Computed values

crystal & space group & system & theory & remark & lattice thermal conductivity at 200 K [W/(m K)] & lattice thermal conductivity at 400 K [W/(m K)] & lattice thermal conductivity at 600 K [W/(m K)] \\
\hline
gallium arsenide & - & point defect Auᵢ, charge +1, no free-carrier scattering, 1e20 defects/cm³ & HSE06 (partly with r²SCAN force constants) + T-matrix and Boltzmann transport & the same calculation in r2SCAN missed its lab check on dopants that give free carriers; the defect's scattering is probably a little low; rough, as an atom is too loosely held to be harmonic & 22.6 & 14.5 & 10.8 \\
AlSb & F-43m & interstitial Mg, charge +2, no free-carrier scattering, 1e20 defects/cm³ & r²SCAN + T-matrix and Boltzmann transport & this method missed its lab check on dopants that give free carriers; the defect's scattering is probably a little low & 52.4 & 28.4 & 19.2 \\
β-gallium oxide & - & point defect Si_O, threefold (two tetrahedral Ga neighbors) O site, neutral, Si relaxed off the site, 1e20 defects/cm³, averaged over directions & r²SCAN + T-matrix and Boltzmann transport & this method missed its lab check & 22.1 & 11.1 & 7.61 \\
gallium nitride & - & point defect Feᵢ, charge +3, 5 unpaired electrons, no free-carrier scattering, 1e20 defects/cm³, averaged over directions & r²SCAN + T-matrix and Boltzmann transport & this method missed its lab check on dopants that give free carriers; the defect's scattering is probably a little low; leaves out scattering by the defect's spin or reorientation & 148 & 75.8 & 54.6 \\
zinc-blende InAs & F-43m & interstitial Al, charge +3, no free-carrier scattering, 1e20 defects/cm³ & PBEsol (partly with r²SCAN force constants) + T-matrix and Boltzmann transport & the same calculation in r2SCAN missed its lab check on dopants that give free carriers; the defect's scattering is probably a little low; the host's gap nearly or wholly closes in this functional & 16.7 & 8.87 & 5.97 \\
C & Fd-3m & Mo on C's site, charge +2, Mo relaxed off the site, no free-carrier scattering, 1e20 defects/cm³ & r²SCAN + T-matrix and Boltzmann transport & this method missed its lab check on dopants that give free carriers & 663 & 351 & 319 \\
zinc oxide & - & point defect Niᵢ, charge +2, 2 unpaired electrons, no free-carrier scattering, 1e20 defects/cm³, averaged over directions & HSE06 (partly with r²SCAN force constants) + T-matrix and Boltzmann transport & the same calculation in r2SCAN missed its lab check on dopants that give free carriers; the defect's scattering is probably a little low; leaves out scattering by the defect's spin or reorientation & 49.7 & 25.3 & 16.9 \\
3C-silicon carbide & No. 216 & point defect Cr_C, charge +2, 2 unpaired electrons, Cr relaxed off the site, like an interstitial beside a vacancy, no free-carrier scattering, 1e20 defects/cm³ & r²SCAN + T-matrix and Boltzmann transport & this method missed its lab check on dopants that give free carriers; the defect's scattering is probably a little low; leaves out scattering by the defect's spin or reorientation; may not be converged in the phonon mesh; rough, as a distortion around the defect is nearly unstable; the force constants are rough & 180 & 119 & 92.2 \\